Simulation summary

At the r2SCAN meta-GGA level, the (01-12) surface of HfTi2C3 [P-3m1] shows a surface energy of 1.8 J/m².
According to r2SCAN meta-GGA, the (01-12) facet of CaY3Sc4Te8 [R-3m, rhombohedral] has a surface energy of 0.4 J/m².
At the r2SCAN meta-GGA level, the (20-21) surface of YSF [P63/mmc] (remark: perhaps lowered by a distortion) shows a surface energy of 0.8 J/m².
At the r2SCAN meta-GGA level, the (0 1 0) facet of TaON [Pca21, orthorhombic] shows a surface energy of 1.6 J/m².
At the r2SCAN meta-GGA level, the (0001) facet of RbZn2Sb2 [P-3m1, trigonal] shows a surface energy of 0.4 J/m².
According to r2SCAN meta-GGA, the (1 0 2) facet of Ca16Si14BAsN32 [P2, monoclinic] has a surface energy of 1.5 J/m².
At the r2SCAN meta-GGA level, the (10-11) facet of K3Na3MgMn12Ga4As12Te4 [P-3m1, trigonal] shows a surface energy of 0.6 J/m².
At the r2SCAN meta-GGA level, the (1 0 3) facet of Ti2VC3 [Immm, orthorhombic] shows a surface energy of 1.5 J/m².